First-principles data

[r2SCAN meta-GGA] Li₂B₆O₉F₂ in No. 9, self-trapped hole polaron: trapping energy E_trap = 1.26 eV, trap level above the valence band edge = 3.22 eV, lattice deformation energy = 1.96 eV, hopping barrier = 0.83 eV